Calculated properties

With r2SCAN meta-GGA, we obtain for RbBe2F5 (space group P31m) a hydrostatic piezoelectric strain constant of 7.3 pC/N, a minimum principal piezoelectric strain coefficient for a field along the polar axis of 0.2 pC/N, a max. piezoelectric shear coefficient d_shear of 6.5 pC/N and a largest squared coupling factor of the thickness-shear mode of 1.3 %.
With r2SCAN meta-GGA, we obtain for Sr2Pd2In (space group C2/c) a ΔHf of -0.71 eV per atom.
With derived from a calculation of masses (PBEsol's bands fitted to HSE06's, without spin-orbit coupling), we obtain for ZrSeS2 (space group P2_1/m) (carriers: electrons) a HSE06-calculated limited DOS effective mass of electrons of 0.64 m0.
Calculations on SrRhAs (space group P213) with anisotropic Eliashberg theory in PBEsol yield a Tc obtained by solving the anisotropic Eliashberg equations of 0.0 K.
Calculations on LuWSe2Br3 (space group P-3) with r²SCAN+rVV10 yield a calculated density of 6.62 g/cm³, an energy relative to competing phases of 12 meV/atom and an atomization energy per atom of 4.69 eV per atom.
With r2SCAN meta-GGA, we obtain for Sr2ZrTeO6 (space group C2/m) an optical dielectric constant of 5.35, a minimum optical phonon frequency at q = 0 of -180 1/cm and a highest phonon frequency at Γ with the non-analytical term correction of 708 1/cm.
Calculations on antifluorite dilithium sulfide (gap: HSE06, wavelength: 589, thickness: 500) with r²SCAN with independent particles and HSE06's gap, at long wavelengths yield a n(0) (IPA) of 1.94 and an independent-particle birefringence Δn in the long-wavelength limit of 0.000.
Calculations on Ru2Os4B7H (space group P6_3/mmc) with DFT (PBEsol) yield a net spin moment of 0.00 μB/atom.